Calculations on tetragonal TaNb2Si2 in #127 with GGA-PBEsol yield a formation energy of -0.7 eV atom⁻¹.

With r²SCAN, we obtain for monoclinic Ca2Pd2Al2SiGe in #6 (1/1 SL) a volumetric mass density of 4.488 g/cm³, a nearest-neighbor distance averaged over all atoms of 2.633 Å, a cell parameter a of 5.819 Å, a lattice constant b of 4.259 Å, a lattice parameter c of 7.214 Å and a ∠(a, c) of the conventional cell of 112.1 °.

With HSE06, we obtain for monoclinic Pt2SnGeO2 in #7 (1/1 SL) a calculated energy band gap of 1.4 eV.

Calculations on Pd2Pt2SiGe in P3m1 (1 + 1 superlattice) with r²SCAN yield a formation energy of -0.6 eV atom⁻¹.